{"formula": "NH₃-aided reaction of Si(NH₂)₃-NHSiH₃ (SiN cluster model) with liquid water to break the Si-N bond", "case": "3 extra explicit H2O, [etchant] = 1 M, associative pathway", "xc": "r2SCAN-D4/SMD//B3LYP-D4", "remark": "this method missed its lab check; in ωB97M-V/SMD it lies below a neighboring minimum, so is no barrier from that side", "ΔG_TS1 referenced to the separate reactants (Si–O bond making and H transfer, T = 25 °C) [kJ/mol]": 49.0}